Calculated properties

Ru (0001), bare, methoxo(methyl)bis(methylcyclopentadienyl)hafnium adsorbed on a full inhibitor layer of butanal (bound by butanal → C4H7O* + ½ H2; 3.8 per nm²), 1.57 nm² cell
functional: r2SCAN+rVV10
closest H···O contact, H of the molecule to O of an inhibitor: 2.27 Å
h(Hf) of the precursor above the uppermost heavy atom of the unperturbed layer: 2.3 Å
net Bader charge of the adsorbed molecule: 0.00 e